Computed values

Q: What does rSCAN give for CsRbSnI6 [F-43m, #216] (uniaxially strained by +2.25% along [111])?
A: The calculated band gap is 0.19 eV.

Task: estimate the DFT-LDA result for YNbCoAu [Amm2, #38] (uniaxially strained by -0.75% along [001]).
Answer: calculated band gap 0.00 eV